W monomer on Cu(100) with a quarter of the first-layer atoms replaced by Ge
functional: PBEsol
remark: the same calculation in r2SCAN+rVV10 missed its lab check on metal adatoms; the adatom is metastable, as it's lower once it enters or rearranges the surface; functionals disagree on its spin; the added element's arrangement is assumed
adsorption energy relative to the free atom (negative = bound): -4.030 eV

normal spinel Al<sub>2</sub>MgO<sub>4</sub>, Fe interstitial defect, with the pure elements as reservoirs
functional: r2SCAN with HSE06 band edges
remark: a lower state may be missing; not checked against measurements
ΔH<sub>f</sub> (E<sub>F</sub> = E<sub>VBM</sub> + E<sub>g</sub>/2): 4.53 eV
preferred defect charge q with the electron chemical potential at mid-gap: 2 e

a-InGaO (In:Ga = 1:2), Ga atom (bonded to 4 O at 1.83 to 1.88 Å) (the higher in coupling of 2 such), defect-free, quenched sample 3
functional: r2SCAN
remark: such values missed their lab check; a learned potential made the glass
⁷¹Ga NMR quadrupolar coupling parameter C_Q: 6.6 MHz
asymmetry parameter of the nuclear quadrupole interaction: 0.14

gas-phase conversion of IrCl3 to Ir(NH2NH)Cl2 via protonolysis by N2H4 with release of HCl
functional: PBE0-D3(BJ)//ωB97X-D3(BJ)
remark: the same calculation in ωB97M-V missed its lab check on activation energies; strong spin-orbit coupling is left out
enthalpy of the transition state at 298 K relative to the separated reactants for step 2 of 2 on the triplet pathway: -81.0 kJ mol⁻¹

H-terminated Si<sub>0.5</sub>Ge<sub>0.5</sub>(100)-(2×1) with one H per dimer atom, etch step (*Si)GeF3 + HF(g) → *SiH + GeF4(g) (HF breaking the last Ge-Si back bond; once the site has reacted with 2 HF), at the Ge that starts bonded to F at 1.73, F at 1.75, F at 1.75 and Si at 2.39 Å, whose 2.39 Å bond breaks, 1.22 nm² cell
functional: transition-state theory on rev-vdW-DF2//r2SCAN+rVV10
remark: r2SCAN+rVV10 missed its lab check on barriers; one random arrangement of the alloy
log10 of the rate of passage through the TS in s⁻¹ per free site from the gas-phase reactant at 1 Torr and 25 °C: -23.4
log10 of the rate of passage through the TS in s⁻¹ per free site from the gas-phase reactant at 1 Torr and 250 °C: -12.2
log10 of the rate of passage through the TS in s⁻¹ per free site from the gas-phase reactant at 1 Torr and 600 °C: -6.1
log10 k (k in s⁻¹, reaction from the adsorbed state, 25 °C): -20.0
log10 k (k in s⁻¹, reaction from the adsorbed state, 250 °C): -6.2
log10 k (k in s⁻¹, reaction from the adsorbed state, 600 °C): 1.2

clean (0001) surface of ruthenium, band of the W-C stretch of C bonded to O and W (2 modes per cell) at the reacting site after the step W(CO)6 → W(CO)5* + CO*, 1.0 nm² cell
functional: rev-vdW-DF2
remark: the product may have lower forms
average length of the stretching bonds: 2.059 Å

pristine (111) facet of bixbyite-phase In<sub>2</sub>O<sub>3</sub>, etch step *OH + *OH → *O + H2O(g) (H2O forming from OH and a neighbouring OH; once the site has reacted with 2 HBr), 1.78 nm² cell
functional: RPBE//r2SCAN+rVV10
remark: not checked against measurements; the initial surface may have a lower form
activation energy: 1.35 eV

hafnium zirconium oxide HfZrO<sub>4</sub> (space group Pc, #7), defect pair of a substitutional La impurity at the Zr site and a substitutional W impurity at the Hf site, polar orthorhombic phase, Hf and Zr in alternate (001) planes, charge -1, spin 1, about C1 symmetry, nucleus: O with 1 W at 2.10 Å, 2 Zr at 2.15 to 2.32 Å and 1 Hf at 2.21 Å, 2.1 Å from the atom with the most spin
functional: DD-PBE0 on HSE06 geometries
Fermi contact hyperfine coupling a<sub>iso</sub> of ¹⁷O: 1.12 MHz
anisotropic ¹⁷O hyperfine coupling constant b (A∥ = a + 2b): 1.83 MHz
C<sub>Q</sub>(¹⁷O): -1.62 MHz
atomic spin population (Voronoi partitioning): 0.059 electrons